DFT (r2SCAN) run on AgBiMo2O8 (space group I-4) finished: C11 = 136 GPa, C12 = 81.3 GPa, C13 = 62.3 GPa, C33 = 121 GPa, C44 = 24.9 GPa, C66 = 41.8 GPa
DFT (r2SCAN) run on YNi4Si (space group Cmmm) finished: C44 = 65.0 GPa, C55 = 91.2 GPa, C66 = 65.6 GPa